When Ni4In2SnSb (Pm) is calculated with DFT (r2SCAN), the N(E) within ~0.2 eV of E_F is 0.438 states/eV per atom.
We ran DFT (r2SCAN) on TiCu3 (Pm-3m) and found that its N(E) within ~0.2 eV of E_F is 1.201 states/eV per atom, its Fermi-surface average of v_F is 2.682 10⁵ m/s, its spin polarization ratio near the Fermi energy is 41.50 %, its stiffness matrix element C12 is 140.4 GPa, its stiffness matrix element C44 is 56.31 GPa and its largest atomic spin magnetic moment is 0.996 μ_B.
When hexagonal WC (P-6m2) (-0.75% biaxial strain in the (11-20) plane) is calculated with MS-PBEl, the N(E) within ~0.2 eV of E_F is 0.142 states/eV per atom, the strain energy is 3.337 meV/atom and the mean in-plane normal stress in the tension-positive convention is -6.680 GPa.
When YGe2 (P6/mmm) is calculated with HSE12s, the N(E) within ~0.2 eV of E_F is 0.411 states/eV per atom and the Fermi-surface average of v_F is 8.125 10⁵ m/s.
When Al (sheared by +1.12% between the [001] and [110] axes) is calculated with r²SCAN+D4, the N(E) within ~0.2 eV of E_F is 0.346 states/eV per atom, the Fermi-surface average of v_F is 15.38 10⁵ m/s, the strain energy is 0.263 meV/atom and the τ is 0.554 GPa.
When tetragonal La2Ni4CoSi3 (No. 115) is calculated with DFT (r2SCAN), the N(E) within ~0.2 eV of E_F is 0.730 states/eV per atom, the spin polarization ratio near the Fermi energy is -15.27 % and the largest atomic spin magnetic moment is 1.942 μ_B.
When Ta2Nb5 (I4/mmm) is calculated with DFT (PBEsol), the N(E) within ~0.2 eV of E_F is 1.437 states/eV per atom.
We ran r²SCAN-L on PtAu4Cu3 (Pmmm) and found that its N(E) within ~0.2 eV of E_F is 0.318 states/eV per atom.